Calculated properties

| Crystal | Case | Theory | Remark | ¹¹⁵In quadrupolar coupling constant C_Q [MHz] | η$_Q$ |
|---|---|---|---|---|---|
| InGaZnO$_4$ quenched into the amorphous state at 270 K ps⁻¹ | In atom (bonded to 5 O; to 6 O without the defect; 3.61 Å from the defect) at interstitial H (charge -1; as a hydroxyl; nearest metals Ga at 2.3 Å, Ga at 2.8 Å, In at 3.3 Å, In at 3.3 Å and In at 3.6 Å) | r2SCAN | such values missed their lab check, which had only other elements; a learned potential made the glass; metals trap two of the electrons, and in HSE06 such forms are almost never as stable as charge +1 | 228 | 0.25 |